rock-salt MgO, Bi(Mg) center, 1×10²⁰ cm⁻³ of defects in the +3 charge state, neglecting phonon-carrier scattering / r²SCAN + T-matrix and Boltzmann transport (remark: this method missed its lab check on dopants that give free carriers; the defect's scattering is probably a little low) / lattice thermal conductivity at 300 K (free paths limited by boundaries to 20 nm) 14.7 W/(m K) / lattice thermal conductivity at 300 K (free paths limited by boundaries to 100 nm) 21.0 W/(m K) / lattice thermal conductivity at 300 K (free paths limited by boundaries to 1000 nm) 26.3 W/(m K)
ZnInGaO4 [R3m], Si(O) center, ordered supercell, O site with 1 Zn + 3 In neighbours, charge state +4, Si relaxed off-site (interstitial–vacancy-like), free-carrier scattering excluded, 1×10²⁰ defects cm⁻³, direction-averaged / r²SCAN + T-matrix and Boltzmann transport (remark: this method missed its lab check on dopants that give free carriers; the defect's scattering is probably a little low; the real, disordered material conducts heat much less well; rough, as an atom is too loosely held to be harmonic) / lattice thermal conductivity at 300 K (with only the defect's force-constant change) 11.4 W/(m K)
wurtzite GaN [P6_3mc], La(Ga) center, orientation-averaged, 1E20 defects/cm3, defect charge +1 e, 1 unpaired e⁻, free-carrier scattering not included / HSE06 (partly with r²SCAN force constants) + T-matrix and Boltzmann transport (remark: the same calculation in r2SCAN missed its lab check on dopants that give free carriers; leaves out scattering by the defect's spin or reorientation; rough, as its electronic state depends on the k-points) / lattice thermal conductivity at 300 K (with only the defect's mass change) 146 W/(m K)
zinc-blende GaAs [F-43m], interstitial Co, charge +1, 2 unpaired electrons, no free-carrier scattering, 1e20 defects/cm³ / r²SCAN + T-matrix and Boltzmann transport (remark: this method missed its lab check on dopants that give free carriers; the defect's scattering is probably a little low; leaves out scattering by the defect's spin or reorientation) / lattice thermal conductivity at 300 K (free paths limited by boundaries to 20 nm) 6.06 W/(m K) / lattice thermal conductivity at 300 K (free paths limited by boundaries to 100 nm) 12.6 W/(m K) / lattice thermal conductivity at 300 K (free paths limited by boundaries to 1000 nm) 22.4 W/(m K)
4H-SiC [P63mc], Mn on C's site, 4H polytype, quasi-cubic (k) C site, charge +1, 2 unpaired electrons, Mn relaxed off the site, like an interstitial beside a vacancy, no free-carrier scattering, 1e20 defects/cm³, averaged over directions / r²SCAN + T-matrix and Boltzmann transport (remark: this method missed its lab check on dopants that give free carriers; leaves out scattering by the defect's spin or reorientation) / lattice thermal conductivity at 300 K (with only the defect's mass change) 239 W/(m K)
diamond (C), Ca(C) center, uncharged / HSE06 (partly with r²SCAN force constants) + T-matrix and Boltzmann transport (remark: the same calculation in r2SCAN missed its lab check; rough, as it's largely extrapolated to long waves; rough, as its electronic state depends on the k-points) / lattice thermal conductivity at 300 K (1e21 defects/cm³) 187 W/(m K)
B4 ZnO, Sb(Zn) center, charge state +2, 1 unpaired electron, free-carrier scattering neglected, directionally averaged / HSE06 (partly with r²SCAN force constants) + T-matrix and Boltzmann transport (remark: the same calculation in r2SCAN missed its lab check on dopants that give free carriers; the defect's scattering is probably a little low; leaves out scattering by the defect's spin or reorientation) / lattice thermal conductivity at 300 K (1e17 defects/cm³) 53.8 W/(m K) / lattice thermal conductivity at 300 K (1e18 defects/cm³) 51.5 W/(m K) / lattice thermal conductivity at 300 K (1e19 defects/cm³) 40.9 W/(m K) / lattice thermal conductivity at 300 K (1e20 defects/cm³) 20.1 W/(m K) / lattice thermal conductivity at 300 K (1e21 defects/cm³) 5.63 W/(m K)
ZnTe [F-43m], Sn(Te) center, 1×10²⁰ cm⁻³ of defects in the -2 charge state, neglecting phonon-carrier scattering / HSE06 (partly with r²SCAN force constants) + T-matrix and Boltzmann transport (remark: the same calculation in r2SCAN missed its lab check on dopants that give free carriers; the defect's scattering is probably a little low; the change in the bonds probably reaches beyond the atoms calculated) / lattice thermal conductivity at 300 K (free paths limited by boundaries to 20 nm) 2.32 W/(m K) / lattice thermal conductivity at 300 K (free paths limited by boundaries to 100 nm) 4.71 W/(m K) / lattice thermal conductivity at 300 K (free paths limited by boundaries to 1000 nm) 9.28 W/(m K)
beta-Ga2O3 [C2/m], Gd on Ga's site, octahedral Ga site, neutral, averaged over directions / PBEsol (partly with r²SCAN force constants) + T-matrix and Boltzmann transport (remark: the same calculation in r2SCAN missed its lab check) / lattice thermal conductivity at 300 K (1e17 defects/cm³) 17.0 W/(m K) / lattice thermal conductivity at 300 K (1e18 defects/cm³) 16.8 W/(m K) / lattice thermal conductivity at 300 K (1e19 defects/cm³) 15.9 W/(m K) / lattice thermal conductivity at 300 K (1e20 defects/cm³) 12.3 W/(m K) / lattice thermal conductivity at 300 K (1e21 defects/cm³) 6.32 W/(m K)
c-BN, Si(i) center, charge state +2, free-carrier scattering neglected / PBEsol (partly with r²SCAN force constants) + T-matrix and Boltzmann transport (remark: the same calculation in r2SCAN missed its lab check on dopants that give free carriers; the defect's scattering is probably a little low; rough, as it's largely extrapolated to long waves; from a small supercell, whose images affect the defect strongly) / lattice thermal conductivity at 300 K (1e21 defects/cm³) 62.3 W/(m K)
β-Si3N4 [P6_3/m], Ir(Si) center, charge state +1, free-carrier scattering neglected, directionally averaged / HSE06 (partly with r²SCAN force constants) + T-matrix and Boltzmann transport (remark: the same calculation in r2SCAN missed its lab check on dopants that give free carriers; the defect's scattering is probably a little low; rough, as it's largely extrapolated to long waves; this method makes the pure crystal's conductivity far too high) / lattice thermal conductivity at 300 K (1e21 defects/cm³) 14.8 W/(m K)
zinc-blende GeSi [F-43m], S on Ge's site, ordered model, neutral / r²SCAN + T-matrix and Boltzmann transport (remark: this method missed its lab check; rough, as it's largely extrapolated to long waves; rough, as its electronic state depends on the k-points; the real, disordered material conducts heat much less well; rough, as a distortion around the defect is nearly unstable; sensitive to a small gap between the defect's levels) / lattice thermal conductivity at 300 K (1e21 defects/cm³) 6.06 W/(m K)
wurtzite AlN [P63mc], Ag on Al's site, charge +1, 3 unpaired electrons, no free-carrier scattering, 1e20 defects/cm³, averaged over directions / HSE06 (partly with r²SCAN force constants) + T-matrix and Boltzmann transport (remark: the same calculation in r2SCAN missed its lab check on dopants that give free carriers; the defect's scattering is probably a little low; leaves out scattering by the defect's spin or reorientation; from a small supercell, whose images affect the defect strongly) / lattice thermal conductivity at 300 K (free paths limited by boundaries to 20 nm) 27.6 W/(m K) / lattice thermal conductivity at 300 K (free paths limited by boundaries to 100 nm) 54.0 W/(m K) / lattice thermal conductivity at 300 K (free paths limited by boundaries to 1000 nm) 80.2 W/(m K)
zinc-blende AlP [F-43m], interstitial Ni, neutral, 1e20 defects/cm³ / PBEsol (partly with r²SCAN force constants) + T-matrix and Boltzmann transport (remark: the same calculation in r2SCAN missed its lab check) / lattice thermal conductivity at 300 K (free paths limited by boundaries to 20 nm) 10.0 W/(m K) / lattice thermal conductivity at 300 K (free paths limited by boundaries to 100 nm) 19.9 W/(m K) / lattice thermal conductivity at 300 K (free paths limited by boundaries to 1000 nm) 31.7 W/(m K)
GaSb-I, Y(Ga) center, charge-neutral defect, Y relaxed from the lattice site to an interstitial-like position next to a vacancy / PBEsol (partly with r²SCAN force constants) + T-matrix and Boltzmann transport (remark: the same calculation in r2SCAN missed its lab check; from a small supercell, whose images affect the defect strongly; the host's gap nearly or wholly closes in this functional) / lattice thermal conductivity at 300 K (1e17 defects/cm³) 29.6 W/(m K) / lattice thermal conductivity at 300 K (1e18 defects/cm³) 27.4 W/(m K) / lattice thermal conductivity at 300 K (1e19 defects/cm³) 19.3 W/(m K) / lattice thermal conductivity at 300 K (1e20 defects/cm³) 9.31 W/(m K) / lattice thermal conductivity at 300 K (1e21 defects/cm³) 3.64 W/(m K)
cubic BAs, Na(B) center, charge state -2, off-site Na (interstitial–vacancy-like), free-carrier scattering neglected, defect concentration 1×10²⁰ cm⁻³ / PBEsol (partly with r²SCAN force constants) + T-matrix and Boltzmann transport (remark: the same calculation in r2SCAN missed its lab check on dopants that give free carriers; from a small supercell, whose images affect the defect strongly; rough, as a distortion around the defect is nearly unstable) / lattice thermal conductivity at 300 K (free paths limited by boundaries to 20 nm) 14.7 W/(m K) / lattice thermal conductivity at 300 K (free paths limited by boundaries to 100 nm) 29.8 W/(m K) / lattice thermal conductivity at 300 K (free paths limited by boundaries to 1000 nm) 45.2 W/(m K)
diamond cubic Si [Fd-3m], Se(Si) center, uncharged / PBEsol (partly with r²SCAN force constants) + T-matrix and Boltzmann transport (remark: the same calculation in r2SCAN missed its lab check; rough, as its electronic state depends on the k-points; the force constants are rough; sensitive to a small gap between the defect's levels) / lattice thermal conductivity at 300 K (1e17 defects/cm³) 131 W/(m K) / lattice thermal conductivity at 300 K (1e18 defects/cm³) 127 W/(m K) / lattice thermal conductivity at 300 K (1e19 defects/cm³) 105 W/(m K) / lattice thermal conductivity at 300 K (1e20 defects/cm³) 58.2 W/(m K)
corundum (Al2O3), Hf(Al) center, -1 charge state, 1 × 10²⁰ defects per cm³, excluding scattering by free carriers, isotropic average / r²SCAN + T-matrix and Boltzmann transport (remark: this method missed its lab check on dopants that give free carriers; the defect's scattering is probably a little low; may not be converged in the phonon mesh) / lattice thermal conductivity at 300 K (free paths limited by boundaries to 20 nm) 9.92 W/(m K) / lattice thermal conductivity at 300 K (free paths limited by boundaries to 100 nm) 14.3 W/(m K) / lattice thermal conductivity at 300 K (free paths limited by boundaries to 1000 nm) 19.4 W/(m K)
zinc-blende InAs [F-43m], Au on In's site, neutral, 2 unpaired electrons, 1e20 defects/cm³ / r²SCAN + T-matrix and Boltzmann transport (remark: this method missed its lab check; leaves out scattering by the defect's spin or reorientation; the host's gap nearly or wholly closes in this functional; sensitive to a small gap between the defect's levels) / lattice thermal conductivity at 300 K (free paths limited by boundaries to 20 nm) 2.33 W/(m K) / lattice thermal conductivity at 300 K (free paths limited by boundaries to 100 nm) 3.98 W/(m K) / lattice thermal conductivity at 300 K (free paths limited by boundaries to 1000 nm) 6.07 W/(m K)